SiI4 on am-HfO2 with a surface OH concentration of 6.7×10¹⁴ cm⁻², coverage 0.84 per nm², intact
functional: r2SCAN+rVV10
remark: one small patch, and a learned potential made the glass; at best metastable, as a reacted form is lower in r2SCAN+rVV10
minimum I-Hf distance between adsorbate I and surface Hf: 3.21 angstrom
minimum Si-O distance between adsorbate Si and surface O: 1.78 angstrom
min. d(H···I), H-bond with surface O-H as the donor: 2.54 angstrom
largest change in d(I–Si) from the free to the adsorbed molecule: 0.356 angstrom